DFT results

Ti2CGe (R3m) was studied in HSE12, where its electronic DOS in a window of about ±0.2 eV centered on the Fermi energy equals 0.298 states/eV per atom and its average vF equals 6.823 10⁵ m/s.